Simulation summary

Formula, Space group, System, Functional, Result
Pb2Cd2SnSe5, "R-3m, no. 166", "(010) surface plane, thickness t = 8.4 Å", LDA, ionization potential 4.95 eV
InGa4AlSb6, "P2, no. 3", "neutral In(i), calculated in a cell of 24 atoms", TM, calculated gap between filled and empty levels 0.000 eV